[harmonic transition-state theory on optB88-vdW//rev-vdW-DF2] reaction Rh(EtCp)(cod)* → Rh(cod)* + (EtCp)* on Rh(100), cod: 1,5-cyclooctadiene (remark: the same calculation in rev-vdW-DF2 missed its lab check on barriers; only an estimate, as no saddle converged): log10 of the reverse rate coefficient in s⁻¹ per surface site at 300 °C, for unit coverages of the reacting species = -13.3, log10 of the reactive sticking coefficient at 300 °C = 0.0
[r²SCAN] a-InGaO (In:Ga = 1:2), O atom (bonded to 2 In and 2 Ga; 2.83 Å from the defect) at interstitial H (charge +1; as a hydroxyl; nearest metals In at 2.5 Å, In at 2.5 Å, In at 2.7 Å, Ga at 2.7 Å and Ga at 2.7 Å) (remark: such values missed their lab check; a learned potential made the glass): ¹⁷O NMR quadrupolar coupling parameter C_Q = 3.01 MHz, quadrupolar asymmetry = 0.37
[r2SCAN on HSE06 geometries] monoclinic hafnium dioxide in P21/c, fluorine replacing oxygen complexed with barium replacing hafnium, charge 0, spin 1/2, on the O site with 3 Hf at a mean 2.08 Å, about C1 symmetry, nucleus: O with 1 O at 2.04 Å and 4 Hf at 2.13 to 2.76 Å, with the most spin (remark: this charge is never the stable one): ¹⁷O quadrupole coupling constant = -6.99 MHz, net unpaired spin inside the atomic Voronoi polyhedron = 0.504 electrons
[r2SCAN-D4//ωB97X-D3(BJ)] gas-phase dissociative ionization e⁻ + FeCpMe(CO)2 → FeCp(CO)2⁺ + CH3 + 2 e⁻ (remark: not checked against measurements): 0 K thermochemical limit for the reaction = 9.15 eV